{"compound": "PtGeSe", "space_group": "Pca2₁, No. 29", "method": "CAM-B3LYP", "calculated energy gap [eV]": 3.1}
{"compound": "Mg2IrAl3", "space_group": "P63/mmc", "method": "PBEsol", "formation energy from the elements [eV atom⁻¹]": -0.4}